formula & space group & system & theory & remark & result \\
\hline
α-cristobalite SiO2(101) with 4.9 single silanols per nm² & - & C atom (in a molecule with no bond to the surface; bonded to 2 C and Si) of intact adsorbed SiPh(OMe)3, coverage 0.61 per nm² & HSE06 ΔSCF on r²SCAN+rVV10 geometries & its lab check passed, but had no case like this & core-level C 1s binding energy (from the vacuum level of the adsorbate-free surface, calibrated to one measured line) 290.47 eV \\
scandium-doped zinc blende GaN, 37.5 at.% on the cation sublattice & - & stress-free, one quasi-random Ga30Sc18N48 cell & r²SCAN+rVV10 & - & mean Bader charge of Ga 1.62 e; mean Bader charge of Sc 1.88 e; mean Bader charge of N -1.71 e \\
monoclinic IGZO & P2/m & substitutional Se impurity at the O site (Se_O), with its cations ordered, on the O site with 2 Ga + 2 Zn neighbours at a mean 2.03 Å, net spin 1 μB at charge +3 and 0 μB at charge +2, in a metastable form at charge +3 & HISS + one-dimensional multiphonon theory with HSE06 coupling & one charge is never the lowest (negative U); the carrier changes its orbital on the way; the repulsion is overstated; such values missed their lab check badly, and real capture can be far faster & direct multiphonon capture cross-section at 300 K (hole capture at charge +2) 9.3e-23 cm² \\
second transition state in the aqueous oxidation of the Si-H bond of Si(SiH3)(CH3)(OH)-H (a cluster model of silicon with carbon) by H2O2 & - & 3 further explicit waters, etchant at 1 mol/L, multistep oxidation; at this point: H-O forms, Si-H breaks, O-O breaks and H transfer & B3LYP-D4/C-PCM & - & Si-H distance (bond to the leaving group) 1.574 Å; magnitude of the imaginary frequency 399 cm-1 \\
isolated Be⁰–Sr⁰ atom pair & - & lowest electronic state found, positive if the Sr end is positive & scalar-relativistic r²SCAN & - & dipole moment (0.8 Å apart) 3.90 D; dipole moment (0.9 Å apart) 4.52 D; dipole moment (1 Å apart) 4.99 D; dipole moment (1.1 Å apart) 5.33 D; dipole moment (1.2 Å apart) 5.49 D; dipole moment (1.3 Å apart) 5.38 D \\
amorphous In-Zn oxide (In:Zn = 1:2) & - & In atom (with a share of the trapped electrons; neighbours O at 2.12, 2.13, 2.22, 2.28 and 2.52 Å; nearest metal Zn at 2.67 Å; 1.97 Å from the defect) at an O vacancy (charge 0; the missing O was bonded to 2 In and 2 Zn; nearest metals In at 2.0 Å, Zn at 2.0 Å, Zn at 2.1 Å, In at 2.4 Å and Zn at 3.4 Å) & DFT (r2SCAN) & a learned potential made the glass; it may ionize in a larger cell & gain of s electrons in the atom's sphere (relative to the same atom without the defect) 0.07 \\
hydroxylated α-Al2O3(0001) (15.3 bridging OH/nm²) & - & surface O atom (bonded to Al, and to Ti of the adsorbate; accepting an H bond from O; 0.2 Å above the adsorbate-free surface's top heavy atom) beside the adsorbed product of the step O-H* + O-TiCl3* → (O)2TiCl2* + HCl (earlier: TiCl4 binds at O-H and loses Cl as HCl), coverage 0.73 per nm² & r²SCAN ΔSCF on r²SCAN+rVV10 geometries & its lab check passed, but had no case like this; the product may have lower forms & core-level O 1s binding energy (from the vacuum level of the adsorbate-free surface, calibrated to one measured line) 534.46 eV; core-level O 1s binding-energy shift (relative to the substrate's own line) 0.22 eV; initial-state part of the O 1s shift (relative to the substrate's own line) 0.83 eV; final-state (screening) part of the O 1s shift (relative to the substrate's own line) -0.61 eV \\
tetragonal (P42/nmc) HfO2 with Mg on 9.38% of the cation sites and compensating vacancies on 4.69% of the O sites & - & stress-free, one quasi-random Hf29Mg3O61 cell & DFT (r2SCAN) & not checked against measurements; the tetragonal cell is distorted, and is tetragonal only on average; nearer to cubic than to tetragonal & mean optical permittivity 4.54 \\
Hf0.5Zr0.5O2:(Gd,Ta) in the polar Pca2₁ phase, on 3.12% and 3.12% of cation sites respectively & - & stress-free, one quasi-random Hf15Zr15GdTaO64 cell & r²SCAN+rVV10 & - & mean Bader charge of Gd 2.21 e; mean Bader charge of Hf 2.73 e; mean Bader charge of Zr 2.69 e; mean Bader charge of Ta 3.04 e; mean Bader charge of O -1.35 e \\
interstitial F in amorphous In-Ga-Zn oxide (In:Ga:Zn = 5:1:3) & - & at a site where it rests at charge -1 as a fluoride ion, with F bonded to Ga at 2.01 Å, In at 2.24 Å, Zn at 2.44 Å, Fermi level at the conduction band minimum, against ½F2 & HSE06 (relaxed in HSE06) & a learned potential made the glass; not checked against measurements; one site in one model & formation energy (charge -1) -3.10 eV \\
HfO2(-111) (monoclinic, hydroxylated, 2.3 terminal OH nm⁻² + 2.3 bridging OH nm⁻²) & - & surface O atom (bonded to H and Hf, and to Hf of the adsorbate; donating an H bond to O; 0.3 Å above the adsorbate-free surface's top heavy atom) beside intact adsorbed HfCl4, coverage 0.76 per nm² & HSE06 ΔSCF on r²SCAN+rVV10 geometries & its lab check passed, but had no case like this; partly dissociated, with a bond stretched by over 18%; at best metastable, as a reacted form is lower; a bond of the surface opens & core-level O 1s binding energy (from the vacuum level of the adsorbate-free surface, calibrated to one measured line) 536.39 eV; core-level O 1s binding-energy shift (relative to the substrate's own line) 1.19 eV \\
the reaction CH3CO* → CH3C* + O* on Co/Si-terminated CoSi2(110) & - & - & RPBE//rev-vdW-DF2 & - & activation barrier from the adsorbed reactant 0.69 eV \\
hydrogen-covered AlN(0001) & - & reaction AlCl3(g) + H* → AlCl2* + HCl(g) (exchange with a surface group; the molecule's Cl atom bonds to the surface group's H atom, and the rest of the molecule stays on the surface) at a surface Al atom, H on three top atoms in four, 1.00 nm² cell & transition-state theory on HSE06-D3(BJ)//r²SCAN+rVV10 & not checked against measurements; a higher saddle may lie on the way; a lower path may exist; the barrier may be largely the molecule's release from another site & log10 of the rate of crossing the barrier in s⁻¹ (from the gas at 1 Torr, per free site, 1100 °C) 3.2; log10 of the rate of crossing the barrier in s⁻¹ (from the gas at 1 Torr, per free site, 1350 °C) 3.0; log10 of the rate of crossing the barrier in s⁻¹ (from the gas at 1 Torr, per free site, 1600 °C) 3.0; log10 of the rate constant of crossing the barrier in s⁻¹ (from the adsorbed state, 1100 °C) 3.7; log10 of the rate constant of crossing the barrier in s⁻¹ (from the adsorbed state, 1350 °C) 5.2; log10 of the rate constant of crossing the barrier in s⁻¹ (from the adsorbed state, 1600 °C) 6.4 \\
dissociation of adsorbed CO2 into CO* and O* on Al-terminated θ-CuAl2(001) & - & - & rev-vdW-DF2 & the surface itself rearranges; the saddle is mainly another motion than the bond's breaking & O-C distance in the transition state (breaking bond) 1.45 Å; magnitude of the transition state's imaginary frequency (rigid slab) 51 cm-1; net Bader charge on the adsorbate in the transition state -1.77 e; zero-point correction to the forward barrier -0.03 eV \\
beta-silicon nitride & - & substitutional Fe impurity at the Si site (Fe_Si), charge 0, spin 2, about Cs symmetry, nucleus: Si with 4 N at 1.71 to 1.74 Å, 3.08 Å from the atom with the most spin, mean of 6 alike & r²SCAN on HSE06 geometries & the ground state is unsure; the isotropic part lacks core polarization & isotropic ²⁹Si hyperfine coupling a -3.99 MHz; axial ²⁹Si hyperfine coupling b (A∥ = a + 2b) -0.67 MHz \\
the reaction SiH3CH3* → CH3* + SiH3* on Si-terminated tetragonal MoSi2(112) & - & - & harmonic transition-state theory on RPBE//rev-vdW-DF2 & the surface itself rearranges; the reactant is unbound in this method, so this means little & log10 of the forward rate constant in s⁻¹ (200 °C) -4.3; log10 of the forward rate constant in s⁻¹ (300 °C) -1.6; log10 of the forward rate constant in s⁻¹ (400 °C) 0.3 \\
crystalline InGaZnO4 (R3m) at a substitutional Nb doping level of 1.4×10²¹/cm³ (Ga-site fraction 11.1%) & - & crystal with Ga and Zn in separate layers, periodic array of neutral dopants, at the undoped r2SCAN lattice, site symmetry m, no spin-orbit coupling & TASK on r²SCAN geometries & the same calculation in HSE06 missed its lab check; another form is close in energy, and other methods may prefer it & calculated change in the band gap on doping (between the host-like band edges) 0.077 eV \\
isolated Ni⁰–Rh⁰ atom pair & - & lowest electronic state found, relative to the separate atoms & scalar-relativistic LDA & not checked against measurements & interaction energy (1.3 Å apart) 22.09 eV; interaction energy (1.4 Å apart) 11.45 eV; interaction energy (1.5 Å apart) 4.830 eV; interaction energy (1.6 Å apart) 0.667 eV; interaction energy (1.8 Å apart) -3.232 eV; interaction energy (2 Å apart) -4.265 eV \\
reaction MoCp(CO)3* → Mo(CO)3* + (Cp)* on Mo(110) & - & - & r²SCAN+rVV10//rev-vdW-DF2 & the same calculation in rev-vdW-DF2 missed its lab check; DFT didn't follow the whole path & activation barrier from the adsorbed reactant 2.72 eV \\
the aqueous equilibrium [TiO(H2O)5]²⁺ + H4SiO4 ⇌ [Ti(H3SiO4)(OH)(H2O)4]²⁺ + H2O & - & ligand, in any protonation state: silicate & ωB97M-V/SMD//B3LYP-D4 with 12 explicit outer waters plus a DLPNO-CCSD(T) correction found without them & not checked against measurements, and ωB97M-V/SMD's mean absolute error on binding constants is 1.8 log units & log10 of the equilibrium constant at 25 °C -5.4 \\
bare W(110) versus β-Si3N4(0001) with 6.0 OH and 6.0 NH per nm² & - & initial uptake of tetrakis(dimethylamido)hafnium after the inhibitor 3-hexyne (100 Pa; a layer with a one-molecule gap in each cell wherever it stays), precursor at 10 Pa & transition-state theory on optB88-vdW//r²SCAN+rVV10 (no better than guessing on published processes) & r2SCAN+rVV10 missed its lab check on sticking probabilities; first steps on ideal surfaces, not a film's selectivity; the slab has a lower form; this approach missed its lab check on selectivity; uptake on W(110) is rough & log10 of the uptake rate on W(110) over that on hydroxylated Si3N4 (150 °C) -7.8; log10 of the uptake rate on W(110) over that on hydroxylated Si3N4 (250 °C) -8.4; log10 of the uptake rate on W(110) over that on hydroxylated Si3N4 (350 °C) -8.7 \\
bixbyite indium(III) oxide & - & substitutional Fe impurity at the In site (Fe_In), S6-symmetric In site, charge +2, 3 unpaired electrons & DFT-PBEsol & - & distance from Fe to O (the 6 nearest O) 1.91 Å; stretching force constant between Fe and O (the 6 nearest O) 2.9 eV/Å² \\
gas-phase abstraction Ni(tmeda)Cl2 + CH3 → Ni(CH3N(CH3)CH2CHN(CH3)CH3)Cl2 + CH4 & - & tmeda: tetramethylethylenediamine & PW6B95-D3(BJ)//ωB97X-D3(BJ) & the same calculation in ωB97M-V missed its lab check on activation energies; spin-contaminated & activation enthalpy at 298 K (from separated reactants, doublet path) 31.0 kJ/mol \\
Ag⁻ + Cl channel of DEA to gaseous AgCl & - & - & r²SCAN-D4//ωB97X-D3(BJ) & not checked against measurements & thermochemical threshold energy at 0 K 1.97 eV \\